{"compound": "ZrMn₂", "space_group": "No. 194", "system": "(112̄2) surface", "method": "r2SCAN meta-GGA", "γ_surf [J/m²]": 1.95}
{"compound": "Pb₁₅Zr₁₆NbO₄₈", "space_group": "No. 1", "method": "r2SCAN meta-GGA", "ΔHf [eV per atom]": -2.70}
{"compound": "CdAlSbS", "space_group": "No. 160", "system": "(112̄0) surface", "method": "the study of adsorption in HSE06 (starting from r²SCAN+rVV10's structures)", "O adsorption energy (HSE06) [eV]": -0.16, "S adsorption energy (HSE06) [eV]": -0.33, "E_ads(O) − E_ads(S) (HSE06) [eV]": 0.17}
{"compound": "Hf₃Re", "space_group": "No. 71", "system": "(013) surface", "method": "r2SCAN meta-GGA", "workfunction [eV]": 3.70}